Calculated properties

According to transition-state theory on rev-vdW-DF2//r²SCAN+rVV10, the reaction MoOCl4 → MoOCl3* + Cl* on amorphous HfO2 film surface with an areal OH density of 6.7/nm² (1.19 nm² cell, gas at 10 Pa) (remark: this method missed its lab check on sticking probabilities; a lower path may exist; a proton moves first, over the path's highest saddle; one patch of a glass that a learned potential made; other bonds change too) has a log k_b (base 10, backward reaction, s⁻¹) at 250 °C of 5.6 and a log10 of the fraction of impinging molecules that react at 250 °C of -3.0.
According to transition-state theory on optB88-vdW//r²SCAN+rVV10, the reaction MoO2Cl2 → MoO2Cl* + Cl* at a full inhibitor layer of pyridine (bound by pyridine → C5H4N* + ½ H2; 4.5 per nm²) on clean (100) surface of TiN (1.78 nm² cell, gas at 10 Pa) (remark: not checked against measurements; from a constrained structure, not a true saddle; the top may be a constrained point on the way into the layer; with estimated vibrations) has a log k_b (base 10, backward reaction, s⁻¹) at 400 °C of 4.0.
According to transition-state theory on optB88-vdW//r²SCAN+rVV10, the reaction C4H9S* + H2 → BuSH + H* at a full inhibitor layer of butanethiol (bound by BuSH → C4H9S* + ½ H2; 6.1 per nm²) on clean W(110) (1.48 nm² cell, gas at 10 Pa) (remark: r2SCAN+rVV10 missed its lab check on layers' densities and losses; a higher saddle may lie on the way; a lower path may exist) has a log k_b (base 10, backward reaction, s⁻¹) at 250 °C of 12.3 and a log10 of the fraction of impinging molecules that react at 250 °C of -19.6.
At the transition-state theory on optB88-vdW//r²SCAN+rVV10 level, the reaction CoCp(CO)2 → C7H4CoO2* + H* (by C-H scission; CoCp(CO)2 = dicarbonyl(cyclopentadienyl)cobalt) on bare Mo(110) (1.12 nm² cell, gas at 10 Pa) (remark: r2SCAN+rVV10 missed its lab check on sticking probabilities; with estimated vibrations) shows a log k_b (base 10, backward reaction, s⁻¹) at 250 °C of 5.9 and a log10 of the fraction of impinging molecules that react at 250 °C of 0.0.
At the transition-state theory on rev-vdW-DF2//r²SCAN+rVV10 level, the reaction Ru(EtCp)2 → C14H17Ru* + H* (by C-H scission; Ru(EtCp)2 = bis(ethylcyclopentadienyl)ruthenium) at a full inhibitor layer of aniline (bound by aniline → C6H6N* + ½ H2; 3.3 per nm²), less one molecule per cell, on clean Ru(10-10) (0.92 nm² cell, gas at 10 Pa) (remark: not checked against measurements; its electronic state is in doubt; r2SCAN+rVV10's magnetism here may be an artefact; with estimated vibrations) shows a log k_b (base 10, backward reaction, s⁻¹) at 250 °C of 7.5 and a log10 of the fraction of impinging molecules that react at 250 °C of 0.0.
According to transition-state theory on optB88-vdW//r²SCAN+rVV10, the reaction [C4H9S]* + Hf(NMe2)4 → NMe2* + [C4H9S]Hf(NMe2)3* (Hf(NMe2)4 = tetrakis(dimethylamido)hafnium) at a full inhibitor layer of butanethiol (bound by BuSH → C4H9S* + ½ H2; 5.9 per nm²) on bare Cu(100) (1.01 nm² cell, gas at 10 Pa) (remark: not checked against measurements; a higher saddle may lie on the way; a product has no bond to the surface, and might desorb; a surface atom is drawn up, over an unknown barrier; an inhibitor lifts off the surface, over an unknown barrier; from a constrained structure, not a true saddle; includes a rearrangement of the surface; the top may be a constrained point on the way into the layer; with estimated vibrations) has a log k_b (base 10, backward reaction, s⁻¹) at 250 °C of 7.9.
According to transition-state theory on optB88-vdW//r²SCAN+rVV10, the reaction [C8H17O3P]H* + MoO2Cl2 → [C8H17O3P]MoO2Cl* + HCl at a full inhibitor layer of octylphosphonic acid (bound by OctPO3H2 + OH* → PC8H18O3* + H2O; 4.1 per nm²) on amorphous SiO2 film surface with an areal OH density of 4.1/nm² (1.45 nm² cell, gas at 10 Pa) (remark: not checked against measurements; a chelated product may be lower; an unconfirmed saddle; one patch of a glass that a learned potential made; the slab has a lower form; with estimated vibrations) has a log k_b (base 10, backward reaction, s⁻¹) at 400 °C of 11.3.
At the transition-state theory on optB88-vdW//r²SCAN+rVV10 level, the reaction N-H* + MoCl5 → N-MoCl4* + HCl on a-Si2N2O with NH2, OH and NH surface densities of 1.7, 3.4 and 3.4 nm⁻² (1.18 nm² cell, gas at 10 Pa) (remark: r2SCAN+rVV10 missed its lab check on sticking probabilities; its edge-sharing tetrahedra may be unusually reactive; one patch of a glass that a learned potential made; the adsorbed by-product has given its proton to another atom; the slab has a lower form; with estimated vibrations) shows a log k_b (base 10, backward reaction, s⁻¹) at 250 °C of 1.9.
According to transition-state theory on r²SCAN+rVV10, the reaction [C2H4S2]H* + Ru(EtCp)2 → [C2H4S2]Ru(EtCp)* + EtCpH (Ru(EtCp)2 = bis(ethylcyclopentadienyl)ruthenium) at a full inhibitor layer of 1,2-ethanedithiol (bound by ethanedithiol + NH2* → C2H5S2* + NH3; 3.4 per nm²) on amorphous Si3N4 with 4.3 NH2 and 4.3 NH per nm² (1.16 nm² cell, gas at 10 Pa) (remark: not checked against measurements; its edge-sharing tetrahedra may be unusually reactive; one patch of a glass that a learned potential made; the reference layer relaxed to a lower form; the slab has a lower form; with estimated vibrations) has a log k_b (base 10, backward reaction, s⁻¹) at 250 °C of 4.4 and a log10 of the fraction of impinging molecules that react at 250 °C of -13.7.
According to transition-state theory on optB88-vdW//r²SCAN+rVV10, the reaction O-H* + GaCl3 → O-GaCl2* + HCl on amorphous Al2O3 film surface with an areal OH density of 7.2/nm² (1.11 nm² cell, gas at 10 Pa) (remark: r2SCAN+rVV10 missed its lab check on sticking probabilities; one patch of a glass that a learned potential made; other bonds change too; the saddle covers only part of the step; the slab has a lower form) has a log k_b (base 10, backward reaction, s⁻¹) at 250 °C of 9.2 and a log10 of the fraction of impinging molecules that react at 250 °C of 0.0.
At the transition-state theory on rev-vdW-DF2//r²SCAN+rVV10 level, the reaction C4H9S* + H2 → BuSH + H* at a full inhibitor layer of butanethiol (bound by BuSH → C4H9S* + ½ H2; 6.1 per nm²) on clean Co(0001) (1.47 nm² cell, gas at 10 Pa) (remark: r2SCAN+rVV10 missed its lab check on layers' densities and losses; a higher saddle may lie on the way; a lower path may exist; the saddle may be that of another motion) shows a log k_b (base 10, backward reaction, s⁻¹) at 250 °C of 8.2 and a log10 of the fraction of impinging molecules that react at 250 °C of -13.3.
According to transition-state theory on optB88-vdW//r²SCAN+rVV10, the reaction Hf(NMe2)4 → C8H23HfN4* + H* (by C-H scission, on the surface's metal atoms; Hf(NMe2)4 = tetrakis(dimethylamido)hafnium) at a full inhibitor layer of ethanol (bound by EtOH → C2H5O* + ½ H2; 7.8 per nm²), less one molecule per cell, on bare cubic TaN(100), distorted (1.54 nm² cell, gas at 10 Pa) (remark: not checked against measurements; a product has no bond to the surface, and might desorb; its electronic state is in doubt; the ideal slab's distortion is peculiar to this cell; with estimated vibrations) has a log k_b (base 10, backward reaction, s⁻¹) at 250 °C of 2.3.